GaAu$_2$Cs in R$\bar{3}$m, No. 166
functional: r²SCAN
atomic volume: 29.9 Å3/atom